r2SCAN+rVV10 gives CsHSO4·H2O in P21 a net spin moment of 0.00 Bohr magnetons per atom.

r2SCAN+U+rVV10 predicts that K2NiCl5 in P4/mmm has a net spin moment of 0.00 Bohr magnetons per atom.

r2SCAN+rVV10 predicts that Li3PdSi in P213 has a net spin moment of 0.00 Bohr magnetons per atom.

r²SCAN predicts that TlAgF3 in I4/mcm has a net spin moment of 0.00 Bohr magnetons per atom.